Calculated properties

When calomel (HgCl) (under biaxial strain of +2% in the (100) plane, other dimensions fixed) is calculated with r2SCAN+D3(BJ), the mean distance to the closest neighbouring atom is 2.466 Å, the smallest first-neighbour distance of mercury is 2.466 Å and the longest Hg bond length in the first coordination shell is 2.587 Å.

When tetragonal WHfCN in P4/mmm, No. 123 (at the lattice parameters of TiHfCN) is calculated with DFT (PBEsol), the mean distance to the closest neighbouring atom is 2.183 Å and the average of the 6 shortest interatomic distances from the W site is 2.214 Å.

When monoclinic GaAl3P2As2 in Pm, No. 6 (+2.4% uniaxial deformation along [001], cell otherwise fixed) is calculated with DFT (PBEsol), the mean distance to the closest neighbouring atom is 2.412 Å, the smallest first-neighbour distance of phosphorus is 2.400 Å and the longest P bond length in the first coordination shell is 2.410 Å.

We ran DFT (PBEsol) on tetragonal LaYAl2O6 in I-42m, No. 121 (+1% uniaxial deformation along [001], cell otherwise fixed) and found that its mean distance to the closest neighbouring atom is 2.003 Å, its smallest first-neighbour distance of oxygen is 1.900 Å and its longest O bond length in the first coordination shell is 1.903 Å.